Calculated properties

[HSE06] Sr4SeTe3 (space group Cmmm, No. 65), -2.4% uniaxial deformation along [100]: lattice constant a = 9.106 Å, lattice constant b = 13.21 Å, lattice constant c = 4.713 Å, density = 4.758 g/cm³, mean distance to the nearest neighbour = 3.249 Å, shortest distance from Te to its first shell of neighbours = 3.277 Å